Calculated properties

DFT (r2SCAN) gives CaRu2 (Fd-3m, #227) a density of 7.49 g/cm³, an energy above competing phases of 99 meV/atom, a cohesive energy of 4.79 eV/atom and a states at Fermi level of 0.86 per eV per atom.